gaseous Ti(CF3)Cl3 (name: trichloro(trifluoromethyl)titanium) was studied in ωB97M-V//ωB97X-D3(BJ), where its energy change on relaxation and rearrangement of the cation after vertical ionization equals -1.15 eV and its energy change of the anion on relaxation from the neutral geometry equals -0.57 eV.
Within ωB97M-V//ωB97X-D3(BJ), gaseous InHFCl (name: chlorofluorohydridoindium) is found to have a ΔE for cation relaxation from the neutral equilibrium structure of -0.71 eV and an energy change of the anion on relaxation from the neutral geometry of -1.32 eV.